Simulation summary

HgTe5Zn4(100) surface (I-4m2, tetragonal), 4.4 Å film by r2SCAN+D3(BJ)+SOC (remark: doubtful: it includes the strain energy of another functional's geometry) -> surface formation energy 0.33 J/m^2
Cs2F5MoO(100) surface (I4mm, tetragonal), 12.9 Å film by PBEsol -> surface formation energy 0.12 J/m^2
Mo4V(010) surface (C2/m, monoclinic), 6.6 Å film by HSE06 (remark: doubtful: it includes the strain energy of another functional's geometry) -> surface formation energy 3.41 J/m^2
K3LaBr6 (R-3), (11-20) surface, 16.5 Å film by PET-OMat-S (machine-learned potential) -> surface formation energy 0.17 J/m^2